Crystal	System	Method	Remark	Hafnium–nitrogen bond length [angstrom]	d_min(Hf–C) [angstrom]	Longest Hf–C bond length [angstrom]	Shortest Hf–O_surf bond distance [angstrom]	max. Hf-O bond length (adsorbate-substrate) [angstrom]	Height above the topmost non-hydrogen atom of the adsorbate-free surface [angstrom]
silanol-terminated SiO2 (α-cristobalite, (101) face) with 4.9 single ≡Si–OH sites per nm²	Hf atom (in C7H11HfN; bonded to N and 5 C, and to 2 O of the surface) of the adsorbed product of the step O-Hf(C5H5)(NMe2)2* + H → O-Hf(C5H5)(NMe2)* + HNMe2 (earlier: HfCp(NMe2)3 binds at O-H and loses NMe2 as HNMe2), coverage 0.61 per nm²	r2SCAN+rVV10	the product may have lower forms	2.15	2.37	2.53	1.98	2.38	1.2